Simulation summary

Within PET-MAD-S 1.6 (machine-learned potential), TiPt4Al (Cmmm) (+3% equibiaxial strain in (001)) is found to have a strain energy of 16.39 meV per atom and a mean biaxial stress (tension positive) of 5.549 GPa.
Within r²SCAN+rVV10, Ag8SF6 (R-3) (+1.5% biaxial strain in the (10-10) plane, other dimensions held) is found to have a strain energy of 3.386 meV per atom and a mean biaxial stress (tension positive) of 2.238 GPa.
Ba2CuAu (P6_3/mmc) (uniaxial [1-100] strain of -0.75%) was studied in CHGNet 0.3.0 (machine-learned potential), where its strain energy equals 0.134 meV per atom and its uniaxial stress (tension positive) equals -0.145 GPa.
GaAl3Sb3As (Pmm2) (-1.5% biaxial strain in the (100) plane) was studied in DFT-r2SCAN, where its strain energy equals 4.997 meV per atom and its mean biaxial stress (tension positive) equals -1.953 GPa.
Within PET-OMat-S (machine-learned potential), MgCN2 (R-3m) (applied [11-20]–[1-100] shear of +0.75%) is found to have a strain energy of 0.091 meV per atom and a shear stress of 0.357 GPa.
Within DFT-PBEsol, Rb2Ga2SiGe (P-6m2) (+2% equibiaxial strain in (0001)) is found to have a strain energy of 8.586 meV per atom and a mean biaxial stress (tension positive) of 2.203 GPa.
ScIn2N3 (P3m1) (under biaxial strain of +2% in the (0001) plane, other dimensions fixed) was studied in PET-MAD-S 1.6 (machine-learned potential), where its strain energy equals 11.87 meV per atom and its mean biaxial stress (tension positive) equals 5.975 GPa.
InGaAl3N5 (R3m) (under biaxial strain of +3% in the (0001) plane, other dimensions fixed) was studied in PET-OMAD-S (machine-learned potential), where its strain energy equals 26.14 meV per atom and its mean biaxial stress (tension positive) equals 11.29 GPa.
Sr2Sc3InO8 (Cm) (under biaxial strain of +2.25% in the (100) plane, other dimensions fixed) was studied in DFT-PBEsol, where its strain energy equals 13.16 meV per atom and its mean biaxial stress (tension positive) equals 7.064 GPa.
Within DFT-HSE06, LaNiO2 (P4/mmm) (-2.4% biaxial strain in the (001) plane) (remark: doubtful) is found to have a strain energy of 19.43 meV per atom and a mean biaxial stress (tension positive) of -10.05 GPa.
Within DFT-r2SCAN, Sr4As2ClBr (P2/m) (+1% equibiaxial strain in (100)) is found to have a strain energy of 1.353 meV per atom and a mean biaxial stress (tension positive) of 0.664 GPa.
TiSi3C4 (Amm2) (+1% equibiaxial strain in (001)) was studied in mBEEF, where its strain energy equals 2.336 meV per atom and its mean biaxial stress (tension positive) equals 3.528 GPa.
Within DFT-PBEsol, Cs2TiBr5I (I4mm) (+1% equibiaxial strain in (110)) is found to have a strain energy of 0.336 meV per atom and a mean biaxial stress (tension positive) of 0.150 GPa.
TiNiGe (Pnma) (under biaxial strain of +1.5% in the (001) plane, other dimensions fixed) was studied in rev-vdW-DF2, where its strain energy equals 6.440 meV per atom and its mean biaxial stress (tension positive) equals 4.857 GPa.
Within PET-OMat-S (machine-learned potential), CaNi3ZnAl (P2/m) (-0.5% uniaxial strain along [100]) is found to have a strain energy of 0.150 meV per atom and a uniaxial stress (tension positive) of -0.640 GPa.
Within SCAN, zinc blende HgSe (F-43m) (+1% equibiaxial strain in (110)) is found to have a strain energy of 1.312 meV per atom and a mean biaxial stress (tension positive) of 0.758 GPa.
Within rigid-ion Morse (force field), Mg3ZnO4 (Pm-3m) (-3% uniaxial strain along [111]) is found to have a strain energy of 7.103 meV per atom and a uniaxial stress (tension positive) of -7.896 GPa.
MgZn3Se3Te (P3m1) (+0.5% equibiaxial strain in (11-20)) was studied in DFT-PBEsol, where its strain energy equals 0.367 meV per atom and its mean biaxial stress (tension positive) equals 0.477 GPa.
ScCo2Sn (Fm-3m) (+1.5% equibiaxial strain in (001)) was studied in DFT-HSE06 (remark: doubtful), where its strain energy equals 3.772 meV per atom and its mean biaxial stress (tension positive) equals 2.344 GPa.
O3-NaCoO2 (R-3m) (+2% biaxial strain in the (0001) plane) was studied in DFT (LDA), where its strain energy equals 8.769 meV per atom and its mean biaxial stress (tension positive) equals 7.711 GPa.
In4NAs3 (Amm2) (-2.25% biaxial strain in the (001) plane) was studied in DFT-HSE06, where its strain energy equals 6.645 meV per atom and its mean biaxial stress (tension positive) equals -1.939 GPa.
Hg4Zn3Se2Te5 (R3m) (under biaxial strain of +2.4% in the (11-20) plane, other dimensions fixed) was studied in Stillinger-Weber (force field), where its strain energy equals 11.83 meV per atom and its mean biaxial stress (tension positive) equals 2.582 GPa.
Ge2Sn4Se5Te (P3m1) (-1% biaxial strain in the (11-20) plane) was studied in DFT-r2SCAN, where its strain energy equals 1.153 meV per atom and its mean biaxial stress (tension positive) equals -0.691 GPa.
ordered Sr0.5Ca0.5S (P4/mmm) (under biaxial strain of +3% in the (001) plane, other dimensions fixed) was studied in DFT-PBEsol, where its strain energy equals 17.55 meV per atom and its mean biaxial stress (tension positive) equals 3.727 GPa.
Within r²SCAN+SOC, Cs2PtF4Cl2 (I4/mmm) (+2% axial strain along [001] at fixed cross-section) is found to have a strain energy of 0.529 meV per atom and a uniaxial stress (tension positive) of 0.354 GPa.
AlN (P4_2/mnm) (+2% equibiaxial strain in (110)) was studied in DFT-PBEsol, where its strain energy equals 11.22 meV per atom and its mean biaxial stress (tension positive) equals 8.156 GPa.
Within EAM (force field), fcc Cu (applied [001]–[110] shear of +3.6%) is found to have a strain energy of 4.198 meV per atom and a shear stress of 3.111 GPa.
Within DFT-PBEsol, ordered ZnS0.5Se0.5 (I-42d) (-0.5% equibiaxial strain in (110)) is found to have a strain energy of 0.430 meV per atom and a mean biaxial stress (tension positive) of -0.666 GPa.
Cd2Hg2SeS2Te (Pm) (uniaxial [010] strain of +2%) was studied in SG4, where its strain energy equals 1.377 meV per atom and its uniaxial stress (tension positive) equals 0.819 GPa.
Al3P2As (Imm2) (+1.5% biaxial strain in the (100) plane) was studied in GFN1-xTB (tight binding), where its strain energy equals 4.080 meV per atom and its mean biaxial stress (tension positive) equals 1.995 GPa.
Ga3AlN4 (P-43m) (+0.8% biaxial strain in the (001) plane) was studied in GFN1-xTB (tight binding), where its strain energy equals 0.749 meV per atom and its mean biaxial stress (tension positive) equals 1.153 GPa.
Within EAM (force field), Ta2Pd (P4/nmm) (+0.75% shear strain between [001] and [100]) is found to have a strain energy of 0.253 meV per atom and a shear stress of 0.619 GPa.